Simulation summary

HISS gives oxygen vacancy near the a-La$_2$O$_3$/a-SiO$_2$ interface (0.5 Å into the amorphous La2O3 from interface 1, at a site bonded to 2 La + 1 Si) (remark: one site in one model; a nearby site is lower; a lower state of another sort isn't counted; not converged with the cell's size; a lower structure may be missing; the same calculation in HSE06 missed its lab check) a thermodynamic charge-state transition energy (+2/+1) measured from the valence band top of amorphous La$_2$O$_3$ of 1.65 eV. HSE06 gives an O vacancy near the interface of amorphous La2O3 on amorphous HfO2 (1.2 Å into the amorphous La2O3 from interface 1, at a site bonded to 1 Hf + 3 La) (remark: one site in one model; the glass itself may hold the carrier; this method missed its lab check) a thermodynamic charge-state transition energy (0/-1) measured from the valence band top of amorphous La$_2$O$_3$ of 4.33 eV, an E$_C$ − E$_t$ (0/-1, a-La$_2$O$_3$) of 0.40 eV, a thermodynamic charge-state transition energy (0/-1) measured from the valence band top of amorphous HfO$_2$ of 5.01 eV, an E$_C$ − E$_t$ (0/-1, a-HfO$_2$) of 0.54 eV, a thermodynamic charge-state transition energy (-1/-2) measured from the valence band top of amorphous La$_2$O$_3$ of 4.55 eV and an E$_C$ − E$_t$ (-1/-2, a-La$_2$O$_3$) of 0.17 eV.